DFT results

When a 6-atom Rh cluster on TiN(111), with a full layer of O in the places of the next N, and H on one O in three (lowest total energy among the structures sampled, no cluster-surface reaction) is calculated with RPBE (remark: the same calculation in r2SCAN+rVV10 missed its lab check; a larger cell may hold a lower, longer shape; rests on an intact structure that is metastable against reacting with the surface; the program warned about an electronic state; an idealized termination), the binding energy per atom relative to isolated adatoms (positive = bound) is 1.81 eV, the adatom detachment energy (one atom, final state an isolated adatom) is 2.11 eV, the energy per atom above the bulk-metal reference is 2.07 eV, the E$_b$/n relative to isolated gas-phase atoms (positive = bound) is 2.91 eV, the energy to split into supported clusters of 4 and 2 atoms is 4.19 eV and the energy to split into supported clusters of 3 and 3 atoms is 3.87 eV. We ran PBEsol on Mn_5/Gr (lowest total energy among the structures sampled, no cluster-surface reaction) (remark: the same calculation in r2SCAN+rVV10 missed its lab check; a cluster changed between flat and heaped in this method; the flat form may be barely stable, or a saddle) and found that its binding energy per atom relative to isolated adatoms (positive = bound) is 1.59 eV, its adatom detachment energy (one atom, final state an isolated adatom) is 2.26 eV, its E$_b$/n relative to isolated gas-phase atoms (positive = bound) is 2.07 eV and its energy to split into supported clusters of 3 and 2 atoms is 2.92 eV. When a 2-atom Pt cluster on a free monolayer of MoS2, with one top S in 16 missing (lowest form found, unreacted with the surface) is calculated with rev-vdW-DF2 (remark: the same calculation in r2SCAN+rVV10 missed its lab check; each separated part has a vacancy of its own; a much lower form may have been missed; the flat form isn't level), the binding energy per atom relative to isolated adatoms (positive = bound) is -1.15 eV and the adatom detachment energy (one atom, final state an isolated adatom) is -2.29 eV. When a supported Ag_4 cluster on a single layer of WS$_2$ (lowest total energy among the structures sampled, no cluster-surface reaction) is calculated with rev-vdW-DF2 (remark: the same calculation in r2SCAN+rVV10 missed its lab check; a cluster changed between flat and heaped in this method), the binding energy per atom relative to isolated adatoms (positive = bound) is 0.90 eV, the adatom detachment energy (one atom, final state an isolated adatom) is 1.38 eV, the energy per atom above the bulk-metal reference is 1.29 eV, the E$_b$/n relative to isolated gas-phase atoms (positive = bound) is 1.48 eV and the energy to split into supported clusters of 2 and 2 atoms is 1.11 eV. We ran PBEsol on Al cluster with 6 atoms on Ir(111) (lowest total energy among the structures sampled, no cluster-surface reaction) (remark: the same calculation in r2SCAN+rVV10 missed its lab check) and found that its binding energy per atom relative to isolated adatoms (positive = bound) is 0.23 eV, its energy per atom above the bulk-metal reference is -1.13 eV, its E$_b$/n relative to isolated gas-phase atoms (positive = bound) is 4.94 eV, its energy to split into supported clusters of 4 and 2 atoms is 0.71 eV and its energy to split into supported clusters of 3 and 3 atoms is 0.38 eV. When the clean α-Al$_2$O$_3$(0001) surface with an adsorbed Ni_2 cluster (lowest total energy among the structures sampled, no cluster-surface reaction) is calculated with r2SCAN+rVV10 (remark: this method missed its lab check; the flat form isn't level), the binding energy per atom relative to isolated adatoms (positive = bound) is 0.67 eV, the adatom detachment energy (one atom, final state an isolated adatom) is 1.35 eV, the energy per atom above the bulk-metal reference is 2.14 eV and the E$_b$/n relative to isolated gas-phase atoms (positive = bound) is 2.71 eV. When a 3-atom Rh cluster on α-cristobalite SiO2(101) with 4.9 F per nm² (lowest form found, unreacted with the surface) is calculated with PBEsol (remark: the same calculation in r2SCAN+rVV10 missed its lab check; an atom lies within the surface; rests on an intact structure that is metastable against reacting with the surface; the flat form isn't level), the binding energy per atom relative to isolated adatoms (positive = bound) is 1.45 eV and the adatom detachment energy (one atom, final state an isolated adatom) is 3.14 eV. When Ta cluster with 4 atoms on Cu(100) (lowest total energy among the structures sampled, no cluster-surface reaction) is calculated with RPBE (remark: the same calculation in r2SCAN+rVV10 missed its lab check), the binding energy per atom relative to isolated adatoms (positive = bound) is 1.87 eV, the adatom detachment energy (one atom, final state an isolated adatom) is 2.76 eV, the energy per atom above the bulk-metal reference is 1.79 eV, the E$_b$/n relative to isolated gas-phase atoms (positive = bound) is 5.69 eV and the energy to split into supported clusters of 2 and 2 atoms is 3.00 eV. We ran rev-vdW-DF2 on the Ta_n cluster (n = 6) adsorbed on a 1T-phase HfS$_2$ monolayer (lowest total energy among the structures sampled, no cluster-surface reaction) (remark: the same calculation in r2SCAN+rVV10 missed its lab check; rests on an intact structure that is metastable against reacting with the surface) and found that its binding energy per atom relative to isolated adatoms (positive = bound) is 0.72 eV, its adatom detachment energy (one atom, final state an isolated adatom) is 1.36 eV, its energy per atom above the bulk-metal reference is 2.06 eV, its E$_b$/n relative to isolated gas-phase atoms (positive = bound) is 6.19 eV and its energy to split into supported clusters of 4 and 2 atoms is 3.65 eV. We ran PBEsol on Al_2 on Si(111) terminated with 1 ML CH$_3$, counted as one CH$_3$ per top Si atom (lowest total energy among the structures sampled, no cluster-surface reaction) (remark: the same calculation in r2SCAN+rVV10 missed its lab check) and found that its binding energy per atom relative to isolated adatoms (positive = bound) is 0.79 eV, its adatom detachment energy (one atom, final state an isolated adatom) is 1.59 eV, its energy per atom above the bulk-metal reference is 2.76 eV and its E$_b$/n relative to isolated gas-phase atoms (positive = bound) is 1.05 eV. We ran RPBE on a 2-atom Pt cluster on bare θ-TaN(0001), ending in Ta (lowest form found, unreacted with the surface) (remark: the same calculation in r2SCAN+rVV10 missed its lab check) and found that its binding energy per atom relative to isolated adatoms (positive = bound) is -0.12 eV, its adatom detachment energy (one atom, final state an isolated adatom) is -0.23 eV, its energy per atom above the bulk-metal reference is -1.55 eV and its E$_b$/n relative to isolated gas-phase atoms (positive = bound) is 6.38 eV. When a 4-atom Cu cluster on the β-Si$_3$N$_4$(10$\bar{1}$0) surface terminated by 4.5 NH$_2$ and 4.5 NH per nm² (lowest total energy among the structures sampled, no cluster-surface reaction) is calculated with r2SCAN+rVV10 (remark: this method missed its lab check; may include a change of the surface itself), the binding energy per atom relative to isolated adatoms (positive = bound) is 1.20 eV, the adatom detachment energy (one atom, final state an isolated adatom) is 1.69 eV, the energy per atom above the bulk-metal reference is 1.67 eV, the E$_b$/n relative to isolated gas-phase atoms (positive = bound) is 2.47 eV and the energy to split into supported clusters of 2 and 2 atoms is 0.91 eV. When Bi cluster with 5 atoms on Ru(0001) (lowest total energy among the structures sampled, no cluster-surface reaction) is calculated with r2SCAN+rVV10 (remark: this method missed its lab check), the binding energy per atom relative to isolated adatoms (positive = bound) is 0.02 eV, the E$_b$/n relative to isolated gas-phase atoms (positive = bound) is 4.32 eV and the energy to split into supported clusters of 3 and 2 atoms is -0.16 eV. When Ti cluster with 6 atoms on W(110) (lowest total energy among the structures sampled, no cluster-surface reaction) is calculated with PBEsol (remark: the same calculation in r2SCAN+rVV10 missed its lab check), the binding energy per atom relative to isolated adatoms (positive = bound) is 0.39 eV, the adatom detachment energy (one atom, final state an isolated adatom) is 0.51 eV, the energy per atom above the bulk-metal reference is -0.41 eV, the E$_b$/n relative to isolated gas-phase atoms (positive = bound) is 6.23 eV, the energy to split into supported clusters of 4 and 2 atoms is 0.61 eV and the energy to split into supported clusters of 3 and 3 atoms is 0.72 eV. When an adsorbed cobalt cluster of 2 atoms on clean MgO(100) (lowest total energy among the structures sampled, no cluster-surface reaction) is calculated with HSE06+D3(BJ)//r2SCAN+rVV10 (remark: the same calculation in r2SCAN+rVV10 missed its lab check), the binding energy per atom relative to isolated adatoms (positive = bound) is 0.25 eV, the adatom detachment energy (one atom, final state an isolated adatom) is 0.51 eV and the E$_b$/n relative to isolated gas-phase atoms (positive = bound) is 1.51 eV. We ran PBEsol on W cluster with 6 atoms on Ti(0001) (lowest total energy among the structures sampled, no cluster-surface reaction) (remark: the same calculation in r2SCAN+rVV10 missed its lab check; includes a change of the slab's own moment; rests on an intact structure that is metastable against reacting with the surface; the program warned about an electronic state; the slab's magnetism may be an artefact) and found that its binding energy per atom relative to isolated adatoms (positive = bound) is 0.99 eV and its adatom detachment energy (one atom, final state an isolated adatom) is 1.24 eV. We ran PBEsol on a 5-atom Ir cluster on Pt(111) (lowest form found, unreacted with the surface) (remark: the same calculation in r2SCAN+rVV10 missed its lab check) and found that its binding energy per atom relative to isolated adatoms (positive = bound) is 1.20 eV, its adatom detachment energy (one atom, final state an isolated adatom) is 1.72 eV, its energy per atom above the bulk-metal reference is 1.60 eV, its E$_b$/n relative to isolated gas-phase atoms (positive = bound) is 6.78 eV and its energy to split into supported clusters of 3 and 2 atoms is 2.07 eV. When an adsorbed ruthenium cluster of 4 atoms on clean AlN(10$\bar{1}$0) (lowest total energy among the structures sampled, no cluster-surface reaction) is calculated with rev-vdW-DF2 (remark: the same calculation in r2SCAN+rVV10 missed its lab check; a larger cell may hold a lower, longer shape), the binding energy per atom relative to isolated adatoms (positive = bound) is 1.32 eV, the adatom detachment energy (one atom, final state an isolated adatom) is 2.57 eV, the energy per atom above the bulk-metal reference is 2.27 eV, the E$_b$/n relative to isolated gas-phase atoms (positive = bound) is 4.89 eV and the energy to split into supported clusters of 2 and 2 atoms is 1.58 eV. When a 3-atom Sb cluster on monolayer WSe2 (lowest form found, unreacted with the surface) is calculated with rev-vdW-DF2 (remark: the same calculation in r2SCAN+rVV10 missed its lab check; a cluster changed between flat and heaped in this method), the binding energy per atom relative to isolated adatoms (positive = bound) is 1.80 eV, the adatom detachment energy (one atom, final state an isolated adatom) is 2.34 eV and the E$_b$/n relative to isolated gas-phase atoms (positive = bound) is 2.10 eV. We ran PBEsol on an adsorbed platinum cluster of 3 atoms on clean GaAs(110) (most stable structure found, including reactions with the surface) (remark: the same calculation in r2SCAN+rVV10 missed its lab check; it reacts with the surface, and a lower structure may well be missing) and found that its binding energy per atom relative to isolated adatoms (positive = bound) is 0.56 eV and its energy per atom above the bulk-metal reference is 0.22 eV.